According to a collision-limit estimate on r²SCAN-D4//PBE0-D3(BJ), the gas-phase reaction Hf(SiH3)(NMe2)3 → Hf(NMe2)3 + SiH3 (remark: not checked against measurements) has an upper-bound log10 k(p→∞) at 200 °C, with k in s⁻¹ of -12.5, an upper-bound log10 k(p→∞) at 300 °C, with k in s⁻¹ of -7.1 and an upper-bound log10 k(p→∞) at 400 °C, with k in s⁻¹ of -3.3.